First-principles data

Within a collision-limit estimate on ωB97M-V//PBE0-D3(BJ), the gas-phase reaction WF4 → WF3 + F (remark: not checked against measurements) is found to have a log10 of an upper bound on the high-pressure rate constant in s⁻¹ (200 °C) of -39.7, a log10 of an upper bound on the high-pressure rate constant in s⁻¹ (300 °C) of -29.7 and a log10 of an upper bound on the high-pressure rate constant in s⁻¹ (400 °C) of -22.7.
the gas-phase reaction [GaI3]2 → 2 GaI3 was studied in a collision-limit estimate on ωB97M(2)//PBE0-D3(BJ) (remark: not checked against measurements; at the collision or kT/h limit), where its log10 of an upper bound on the high-pressure rate constant in s⁻¹ (400 °C) equals 13.1.
Within a collision-limit estimate on ωB97M-V//PBE0-D3(BJ), the gas-phase reaction [GeI2]2 → 2 GeI2 (remark: not checked against measurements) is found to have a log10 of an upper bound on the high-pressure rate constant in s⁻¹ (200 °C) of 9.0, a log10 of an upper bound on the high-pressure rate constant in s⁻¹ (300 °C) of 10.8 and a log10 of an upper bound on the high-pressure rate constant in s⁻¹ (400 °C) of 12.0.
Within a collision-limit estimate on CCSD(T)//PBE0-D3(BJ), the gas-phase reaction [ZnMeBr]2 → 2 ZnMeBr (remark: not checked against measurements) is found to have a log10 of an upper bound on the high-pressure rate constant in s⁻¹ (200 °C) of 8.9, a log10 of an upper bound on the high-pressure rate constant in s⁻¹ (300 °C) of 10.2 and a log10 of an upper bound on the high-pressure rate constant in s⁻¹ (400 °C) of 11.0.